DFT results

- ferroelectric Pca2_1 Hf0.5Zr0.5O2(001) film sandwiched between W(110) electrodes under short-circuit conditions, thickness 8 cation layers, ordered alloy, bcc-W strained to the film's in-plane lattice, single domain, abrupt interfaces, cubic fluorite as the polarization reference, top interface enriched by 1/2 O per outermost cation, polarization pointing down: r2SCAN+rVV10 (remark: not checked against measurements) top-contact Schottky barrier for electrons minus that of the stoichiometric contact 0.08 eV